Ga3AlN4 (Pm) was studied in GFN1-xTB (tight binding), where its Voigt–Reuss–Hill shear modulus equals 51.67 GPa, its VRH-averaged elastic modulus E equals 131.7 GPa, its Hill-averaged Poisson ratio equals 0.275, its HV (empirical estimate) equals 7.802 GPa, its longitudinal wave velocity of the polycrystalline aggregate equals 5.925 km s⁻¹ and its polycrystalline transverse sound velocity equals 3.303 km s⁻¹.
Within DFT-PBE, BeHg2Zn2Te5 (R3m) is found to have a Voigt–Reuss–Hill shear modulus of 17.83 GPa, a VRH-averaged elastic modulus E of 46.63 GPa, a second-order elastic constant C11 of 64.24 GPa, a second-order elastic constant C12 of 27.32 GPa, a second-order elastic constant C13 of 25.30 GPa and a second-order elastic constant C33 of 81.70 GPa.
Within GFN1-xTB (tight binding), WMoS4 (P-6m2) (remark: doubtful: it relaxed to a cell whose proportions differ from the given one's by over 8%) is found to have a Voigt–Reuss–Hill shear modulus of 30.93 GPa, a VRH-averaged elastic modulus E of 79.07 GPa, a second-order elastic constant C11 of 177.4 GPa, a second-order elastic constant C12 of 40.63 GPa, a second-order elastic constant C13 of 13.72 GPa and a second-order elastic constant C33 of 85.79 GPa.
Within SevenNet-0 (machine-learned potential), W2MoSi6 (C2/m) is found to have a Voigt–Reuss–Hill shear modulus of 61.65 GPa, a VRH-averaged elastic modulus E of 168.8 GPa, a Hill-averaged Poisson ratio of 0.369, a longitudinal wave velocity of the polycrystalline aggregate of 5.902 km s⁻¹, a polycrystalline transverse sound velocity of 2.689 km s⁻¹ and a θD^el of 377.3 K.
NiPdSi2 (Pmn21) was studied in PET-OMat-S (machine-learned potential), where its Voigt–Reuss–Hill shear modulus equals 56.45 GPa and its VRH-averaged elastic modulus E equals 150.4 GPa.
ZrTi3S4O4 (Cm) was studied in SevenNet-0+D3(BJ) (machine-learned potential), where its Voigt–Reuss–Hill shear modulus equals 15.10 GPa, its VRH-averaged elastic modulus E equals 38.78 GPa, its highest Γ-point phonon frequency of the simulation cell equals 758.0 1/cm, its Hill-averaged Poisson ratio equals 0.284, its longitudinal wave velocity of the polycrystalline aggregate equals 3.973 km s⁻¹ and its polycrystalline transverse sound velocity equals 2.183 km s⁻¹.
Within MACE-MPA-0 (machine-learned potential), Sr4HfTiNb2O12 (I4/mmm) is found to have a Voigt–Reuss–Hill shear modulus of 87.13 GPa, a VRH-averaged elastic modulus E of 222.9 GPa and a highest Γ-point phonon frequency of the simulation cell of 743.8 1/cm.
CoCu2 (P-3m1) was studied in MEAM (force field), where its Voigt–Reuss–Hill shear modulus equals 59.13 GPa, its VRH-averaged elastic modulus E equals 159.3 GPa, its second-order elastic constant C11 equals 274.5 GPa, its second-order elastic constant C12 equals 130.8 GPa, its second-order elastic constant C13 equals 121.9 GPa and its second-order elastic constant C33 equals 267.4 GPa.
CoAgAl2 (P4/mmm) was studied in PET-OMat-S (machine-learned potential), where its Voigt–Reuss–Hill shear modulus equals 50.11 GPa, its VRH-averaged elastic modulus E equals 131.4 GPa, its second-order elastic constant C11 equals 188.2 GPa, its second-order elastic constant C12 equals 91.87 GPa, its second-order elastic constant C13 equals 95.96 GPa and its second-order elastic constant C33 equals 124.1 GPa.
TiWO5 (Pmn21) was studied in PET-OMat-S (machine-learned potential), where its Voigt–Reuss–Hill shear modulus equals 60.82 GPa, its VRH-averaged elastic modulus E equals 161.7 GPa, its Hill-averaged Poisson ratio equals 0.330, its longitudinal wave velocity of the polycrystalline aggregate equals 6.627 km s⁻¹, its polycrystalline transverse sound velocity equals 3.341 km s⁻¹ and its θD^el equals 467.6 K.
Within DFT-PBEsol, AlIn3N4 (P-43m) is found to have a Voigt–Reuss–Hill shear modulus of 64.62 GPa, a VRH-averaged elastic modulus E of 169.5 GPa, a second-order elastic constant C11 of 198.4 GPa, a second-order elastic constant C12 of 125.9 GPa, a second-order elastic constant C44 of 95.12 GPa and a Hill-averaged Poisson ratio of 0.312.
HfTiBr8 (P2) was studied in PET-MAD-S 1.6+D3(BJ) (machine-learned potential), where its Voigt–Reuss–Hill shear modulus equals 7.81 GPa, its VRH-averaged elastic modulus E equals 19.53 GPa and its highest Γ-point phonon frequency of the simulation cell equals 343.3 1/cm.
Within PET-OMAD-S (machine-learned potential), ZnCd3TeSe2S (Cm) is found to have a Voigt–Reuss–Hill shear modulus of 17.16 GPa, a VRH-averaged elastic modulus E of 46.42 GPa, a highest Γ-point phonon frequency of the simulation cell of 262.3 1/cm, an enthalpy of mixing ΔH_mix from the P-42m end members Zn4TeSe2S and Cd4TeSe2S of 6.707 meV per atom, a Hill-averaged Poisson ratio of 0.352 and a longitudinal wave velocity of the polycrystalline aggregate of 3.696 km s⁻¹.
Within PET-MAD-S 1.6 (machine-learned potential), Al2In4P2As3Sb (P1) is found to have a Voigt–Reuss–Hill shear modulus of 30.10 GPa, a VRH-averaged elastic modulus E of 77.40 GPa, a highest Γ-point phonon frequency of the simulation cell of 396.1 1/cm, an enthalpy of mixing ΔH_mix from the Cm end members Al6P2As3Sb and In6P2As3Sb of -1.837 meV per atom, a Hill-averaged Poisson ratio of 0.286 and a HV (empirical estimate) of 4.545 GPa.
In3GaAlP5 (R3m) was studied in SevenNet-0 (machine-learned potential), where its Voigt–Reuss–Hill shear modulus equals 27.87 GPa, its VRH-averaged elastic modulus E equals 72.89 GPa, its second-order elastic constant C11 equals 103.1 GPa, its second-order elastic constant C12 equals 44.77 GPa, its second-order elastic constant C13 equals 41.49 GPa and its second-order elastic constant C33 equals 106.7 GPa.
Within PET-OMat-S (machine-learned potential), Li18Si7Ge (P3m1) is found to have a Voigt–Reuss–Hill shear modulus of 29.02 GPa, a VRH-averaged elastic modulus E of 69.52 GPa, a highest Γ-point phonon frequency of the simulation cell of 484.8 1/cm, an enthalpy of mixing ΔH_mix from the P63/mmc end members Li9Ge4 and Li9Si4 of 1.007 meV per atom, a Hill-averaged Poisson ratio of 0.198 and a longitudinal wave velocity of the polycrystalline aggregate of 6.767 km s⁻¹.